Simulation summary

At the r2SCAN level, Na2InGaSe4 (I-4) shows a density of 3.994 g/cm3, a nearest-neighbor distance averaged over all atoms of 2.554 Å, an a-axis lattice constant of 6.695 Å, a unit-cell parameter c of 10.14 Å, an average distance from Ga to its 4 nearest neighbors of 2.410 Å and an average distance from In to its 4 nearest neighbors of 2.593 Å.